Calculated properties

compound, symmetry, functional, calculated band gap Eg [eV]
LaPa7O19, P-6c2, HSE06, 4.79
Pb3Cu2O4, P4/mnc, r²SCAN+U, 2.27